First-principles data

KMgBi (P4/nmm), at 8 GPa | DFT-HSE06 | V/N: 27 Å3/atom